{"formula": "Mg2LaAu4Zn", "sg": "R-3m", "case": "(11-20) surface, 11.3 Å film", "xc": "HSEsol", "remark": "doubtful", "DOS within ~0.2 eV of E_F [states/eV per atom]": 0.481}
{"formula": "Ru5Sc4Zr", "sg": "No. 123", "case": "(110) surface, film thickness 6.8 Å", "xc": "DFT-HSE06", "calculated band-gap energy [eV]": 0.00}
{"formula": "Mo2NbPt", "sg": "No. 131", "case": "neutral Mo antisite on the Pt site (Mo_Pt), 32-atom simulation cell, with respect to the elemental phases", "xc": "optPBE-vdW", "remark": "doubtful: it includes the strain energy of another functional's geometry", "defect formation energy [eV]": 0.79}
{"formula": "As2Ga5In2Sb5", "sg": "No. 44", "case": "substitutional Te on the As site (Te_As), on 1 of 4 sublattice sites", "xc": "DFT-r2SCAN", "lattice constant a [angstrom]": 4.391, "b lattice parameter [angstrom]": 30.59, "c lattice constant [angstrom]": 6.160, "average distance from the dopant site to its 4 nearest neighbors [angstrom]": 2.815, "volume change per atom [%]": 2.890}
{"formula": "BaBi2O6", "sg": "No. 70", "case": "(010) surface, film thickness 8.1 Å", "xc": "DFT-HSE06", "specific surface energy [J/m^2]": 0.68}
{"formula": "Hf2In2Ti3Zr", "sg": "No. 69", "xc": "BEEF-vdW", "ΔH_f [eV per atom]": -0.09}
{"formula": "L12 FeNi3", "sg": "No. 221", "case": "substitutional Zn on the Fe site (Zn_Fe), on 1 of 8 sublattice sites", "xc": "r²SCAN+rVV10", "substitution energy [eV]": -0.13}
{"formula": "PtSnTe", "sg": "No. 29", "xc": "DFT-r2SCAN", "ΔH_f [eV per atom]": -0.57}
{"formula": "NaGeP", "sg": "P3m1", "case": "neutral Ge-on-P antisite, 72-atom cell, from the pure elements", "xc": "DFT-r2SCAN", "defect formation energy [eV]": 1.29}
{"formula": "C4CrHfTi2", "sg": "No. 12", "case": "(010) surface, film thickness 4.6 Å", "xc": "DFT-r2SCAN", "vacuum work function [eV]": 3.99}
{"formula": "GaLiO2", "sg": "No. 160", "xc": "AFQMC", "cohesive energy [eV per atom]": 4.596}
{"formula": "Bi4Sc5Sn", "sg": "No. 87", "case": "(110) surface, film thickness 13.2 Å", "xc": "DFT-r2SCAN", "average nearest-neighbor distance [angstrom]": 2.912, "vertical distance between the film's topmost and bottommost nuclei [angstrom]": 12.39, "shortest nearest-neighbor distance [angstrom]": 2.824}
{"formula": "Al2In2NP3", "sg": "No. 156", "case": "neutral In-site vacancy (V_In) (next to 3 N and 1 P), 32-atom supercell", "xc": "PBEsol+SOC", "remark": "doubtful: the moment doesn't fit the electron count, so bands are partly filled on this k-mesh", "total magnetic moment per cell [μ_B]": 1.45, "largest local magnetic moment (spin contribution) [μ_B]": 0.405, "magnitude of the largest atomic orbital magnetic moment [μ_B]": 0.001}
{"formula": "Pd7CuAu", "sg": "Cm", "xc": "DFT-HSE06", "calculated band-gap energy [eV]": 0.00}
{"formula": "IrSn2", "sg": "No. 225", "case": "substitutional In on the Sn site (In_Sn), on 1 of 16 sublattice sites", "xc": "DFT-r2SCAN", "lattice constant a [angstrom]": 6.363, "average distance from the dopant site to its 4 nearest neighbors [angstrom]": 2.795, "volume change per atom [%]": 0.068}
{"formula": "As2CuO2Y2Zn", "sg": "No. 115", "case": "neutral As-site vacancy (V_As), 32-atom simulation cell, with respect to the elemental phases", "xc": "r²SCAN+SOC", "remark": "doubtful: it includes the strain energy of another functional's geometry", "defect formation energy [eV]": 1.59}
{"formula": "AgS2Sb", "sg": "No. 13", "case": "(001) surface, film thickness 10.8 Å", "xc": "DFT-HSE06", "E_vac − E_VBM [eV]": 5.90}
{"formula": "BiP2SbSn2Zn2", "sg": "No. 1", "xc": "DFT-r2SCAN", "remark": "doubtful: the gap is so narrow that the bands may be inverted", "harmonic average of the effective mass of holes over crystal directions [m0]": 0.120}
{"formula": "MgMnP", "sg": "No. 129", "case": "(100) surface, film thickness 3.7 Å", "xc": "DFT-HSE06", "vacuum work function [eV]": 3.98}
{"formula": "BaO3Pd", "sg": "No. 186", "case": "(10-10) surface, film thickness 19.6 Å", "xc": "HISS", "calculated smallest valence-to-conduction band gap at the same k-point [eV]": 4.361}
{"formula": "BiInN2Ti4", "sg": "No. 187", "case": "substitutional P on the N site (P_N), on 1 of 8 sublattice sites", "xc": "r²SCAN+rVV10", "substitution energy [eV]": 2.02}
{"formula": "BaCaSe4Ti", "sg": "No. 11", "xc": "DFT-PBEsol", "ΔH_f [eV per atom]": -1.60}
{"formula": "Mo8Ta3", "sg": "No. 12", "xc": "DFT-r2SCAN", "ΔH_f [eV per atom]": -0.14}
{"formula": "rock-salt ZnO", "sg": "Fm-3m", "case": "Y substituting for Zn, 12.5% Y", "xc": "DFT-r2SCAN", "calculated widest DOS gap near the Fermi level E_F [eV]": 1.316, "calculated energy separation between the highest filled and lowest empty states [eV]": 0.000, "experiment": "undoped ZnO (phase not stated): band gap = 3.2 eV (probably optical gap)"}
{"formula": "AuBa", "sg": "No. 62", "xc": "r²SCAN+SOC", "DOS within ~0.4 eV of E_F [states/eV per atom]": 0.638}
{"formula": "As4In7N2P", "sg": "No. 44", "case": "neutral N-site vacancy (V_N) (site 1 of 2), 28-atom supercell", "xc": "r²SCAN+rVV10", "calculated widest DOS gap near the Fermi level E_F [eV]": 0.223, "calculated energy separation between the highest filled and lowest empty states [eV]": 0.000}
{"formula": "Ca3Hf2ZrAs6", "sg": "C2/m", "case": "neutral Ca vacancy (site 1 of 2), 36-atom cell", "xc": "DFT-r2SCAN", "mean outward displacement of first-shell atoms from the defect site [angstrom]": -0.015, "maximum host-atom displacement [angstrom]": 0.068}
{"formula": "Au2Ca3Cl2O4Sr", "sg": "No. 6", "xc": "SevenNet-l3i5 (machine-learned potential)", "isotropic shear modulus μ (Hill approximation) [GPa]": 18.23, "aggregate Young's modulus Y (VRH) [GPa]": 49.49, "largest normal-mode wavenumber at the simulation cell's Brillouin-zone center [cm^-1]": 528.8, "mixing energy relative to Ca2AuO2Cl and Sr2AuO2Cl in the R-3m structure [meV per atom]": 7.570, "ν (Hill average)": 0.357, "isotropic aggregate V_P [km/s]": 4.035}
{"formula": "HfPdZn2", "sg": "No. 216", "xc": "r²SCAN+rVV10", "remark": "doubtful: it includes the strain energy of another functional's geometry", "ΔH_f [eV per atom]": -0.45}
{"formula": "Ba2Cl2PTl", "sg": "No. 187", "case": "(11-20) surface, film thickness 8.9 Å", "xc": "DFT (LDA)", "remark": "doubtful: it includes the strain energy of another functional's geometry", "specific surface energy [J/m^2]": 0.43}
{"formula": "U2W", "sg": "No. 139", "case": "(100) surface, film thickness 5.1 Å", "xc": "HSE12s", "vacuum work function [eV]": 3.16}
{"formula": "SrMnNiGe2", "sg": "I-4m2", "case": "(100) surface, 4.1 Å film", "xc": "HSE12s", "remark": "doubtful", "vacuum work function [eV]": 3.07}